Calculated properties

Formula, Symmetry, System, Theory, Remark, Result, expt.
NiCu2Zn, P4/mmm, +2% biaxial strain in the (001) plane, r²SCAN, -, density of states N(E) averaged over approximately EF ± 0.2 eV 0.274 states/eV per atom; ⟨vF⟩ 6.731 10⁵ m/s; strain energy Es 5.069 meV/atom; average of the two in-plane principal stresses (tension taken as positive) 3.323 GPa, -
Ti4PtSi3, No. 6, -, MS2, -, density of states N(E) averaged over approximately EF ± 0.2 eV 0.732 states/eV per atom, -
HfTiNbN3, I4mm, +3% biaxial strain in the (110) plane, GGA-PBEsol, -, density of states N(E) averaged over approximately EF ± 0.2 eV 0.356 states/eV per atom; average of the two in-plane principal stresses (tension taken as positive) 16.77 GPa, -
TaNb2C3, No. 71, lattice fixed to that of TaNb2N3, GGA-PBE, -, density of states N(E) averaged over approximately EF ± 0.2 eV 0.320 states/eV per atom, -
SnPt2Se6, No. 164, -1.6% strain applied along the [1-100] axis, PBE+D3(BJ), -, density of states N(E) averaged over approximately EF ± 0.2 eV 0.158 states/eV per atom; strain energy Es 1.685 meV/atom; axial stress under uniaxial loading (tensile positive) -1.604 GPa, -
B2 CoAl, Pm-3m, -, GGA-PBE, -, density of states N(E) averaged over approximately EF ± 0.2 eV 0.447 states/eV per atom; ⟨vF⟩ 3.164 10⁵ m/s, -
MoVS4, -, 2D form, GGA-PBE, -, density of states N(E) averaged over approximately EF ± 0.2 eV 0.531 states/eV per atom, -
NaZnGa8, No. 12, -, rVV10, doubtful, density of states N(E) averaged over approximately EF ± 0.2 eV 0.294 states/eV per atom, -
LaIrSi3, No. 107, -3% (001) biaxial strain, LDA, -, density of states N(E) averaged over approximately EF ± 0.2 eV 0.303 states/eV per atom; strain energy Es 24.77 meV/atom; average of the two in-plane principal stresses (tension taken as positive) -7.832 GPa, -
fluorite iridium(IV) oxide, -, -, optB88-vdW, -, density of states N(E) averaged over approximately EF ± 0.2 eV 0.464 states/eV per atom; ⟨vF⟩ 4.661 10⁵ m/s; energy relative to the rutile phase 364.9 meV/atom, -
Cu3Au-type HfRh3, -, -, WC, -, density of states N(E) averaged over approximately EF ± 0.2 eV 0.923 states/eV per atom; ⟨vF⟩ 4.137 10⁵ m/s, -
In2NTe, No. 166, -, GGA-PBE, -, density of states N(E) averaged over approximately EF ± 0.2 eV 0.388 states/eV per atom; ⟨vF⟩ 7.005 10⁵ m/s, -
Cs2AgPBr6, No. 123, lattice fixed to that of Cs2AuPBr6, WC, -, density of states N(E) averaged over approximately EF ± 0.2 eV 0.144 states/eV per atom, -
molybdenum mononitride (MoN), No. 194, "under biaxial strain of +2% in the (0001) plane, other dimensions fixed", LDA (VWN), -, density of states N(E) averaged over approximately EF ± 0.2 eV 0.430 states/eV per atom, -
AuAg, No. 166, -, GGA-PBE, -, density of states N(E) averaged over approximately EF ± 0.2 eV 0.290 states/eV per atom; ⟨vF⟩ 13.19 10⁵ m/s, -
tungsten mononitride (WN), No. 12, -, GGA-PBE, -, density of states N(E) averaged over approximately EF ± 0.2 eV 0.172 states/eV per atom; ⟨vF⟩ 3.970 10⁵ m/s; total energy with respect to the I4/mmm structure -23.61 meV/atom, -
HfTa3Si4, No. 6, -, GGA-PBEsol, -, density of states N(E) averaged over approximately EF ± 0.2 eV 0.480 states/eV per atom, -
WHfSSe3, P3m1, -, PBE+D3(BJ), -, density of states N(E) averaged over approximately EF ± 0.2 eV 0.162 states/eV per atom, -
titanium(III) nitride (TiN), -, -, LDA, -, density of states N(E) averaged over approximately EF ± 0.2 eV 0.386 states/eV per atom; ⟨vF⟩ 7.556 10⁵ m/s; Voigt–Reuss–Hill shear modulus 212.7 GPa; Young's modulus E in the Hill approximation 524.0 GPa; C11 692.6 GPa; C12 142.0 GPa, "shear modulus 173 GPa (Brillouin scattering), Young's modulus 440 GPa, C11 625 GPa (cubic), C12 165 GPa (cubic)"
NiFe, No. 166, +1.5% (0001) biaxial strain, GGA-PBEsol, -, density of states N(E) averaged over approximately EF ± 0.2 eV 0.914 states/eV per atom; ⟨vF⟩ 3.398 10⁵ m/s; spin polarization near the Fermi level -57.30 %; highest spin magnetic moment among all atomic sites 2.457 Bohr magnetons; average of the two in-plane principal stresses (tension taken as positive) 5.854 GPa, "unstrained Fe0.5Ni0.5 (alloy, Fm-3m): ordered moment 2.6 μB (for Fe, neutron diffraction and magnetometry)"
RuCu2Al, P4/mmm, -, LDA, -, density of states N(E) averaged over approximately EF ± 0.2 eV 0.685 states/eV per atom; ⟨vF⟩ 3.203 10⁵ m/s, -
HgSe, Cmcm, -, r2SCAN+rVV10, -, density of states N(E) averaged over approximately EF ± 0.2 eV 0.432 states/eV per atom; ⟨vF⟩ 5.746 10⁵ m/s, -
TaNb2N3, No. 71, -, GGA-PBEsol, -, density of states N(E) averaged over approximately EF ± 0.2 eV 0.441 states/eV per atom, -
TlSrHg2, No. 225, lattice fixed to that of NaSrHg2, PBE+rVV10L, -, density of states N(E) averaged over approximately EF ± 0.2 eV 0.561 states/eV per atom; ⟨vF⟩ 8.254 10⁵ m/s, -